compound & symmetry & system & theory & highest long-lived on-site d-electron moment in the paramagnetic (PM) phase [μB] & instantaneous d-shell moment (maximum over sites) [μB] \\
\hline
Mn$_{5}$Si$_{3}$ & P6$_{3}$/mcm & Sn dopant on a Si site, 1 in every 12 substituted & PBEsol+DMFT & 3.004 & 3.286 \\
VFe$_{2}$Ni & P4/mmm & neutral interstitial H atom, supercell of 32 atoms & PBEsol+DMFT & 0.909 & 2.000 \\